DFT results

formula & symmetry & case & theory & remark & surface formation energy [J/m2] \\
\hline
W7Ag & Cmmm, no. 65 & (100) surface plane, slab thickness = 4.7 Å & r2SCAN meta-GGA & - & 3.43 \\
RhCu4Al5 & P4/m, no. 83 & (110) surface plane, slab thickness = 13.9 Å & HSE06 hybrid DFT & doubtful: it includes the strain energy of another functional's geometry & 1.55 \\
tetragonal lithium yttrium fluoride & - & (001) surface plane, slab thickness = 10.7 Å & SevenNet-l3i5+D3(BJ) (machine-learned potential) & - & 0.83 \\
Ta2Se3 & P21/m & (010) surface, 5.0 Å film & HSE12 & doubtful: it includes the strain energy of another functional's geometry & 0.66 \\
Ag3Al4 & R-3m, no. 166 & (10-11) surface plane, slab thickness = 7.6 Å & DFT (PBEsol) & - & 1.07 \\
La5PtZn4 & P4/mmm & (110) surface, 10.4 Å film & HSE03 & doubtful: it includes the strain energy of another functional's geometry & 0.79 \\
FeCo5 & Cmmm, no. 65 & (010) surface plane, slab thickness = 15.8 Å & HSE06 hybrid DFT & doubtful: it includes the strain energy of another functional's geometry & 1.89 \\
RhPtCu4 & P4/mmm & (110) surface, 7.7 Å film & LDA (VWN) & doubtful: it includes the strain energy of another functional's geometry & 2.28 \\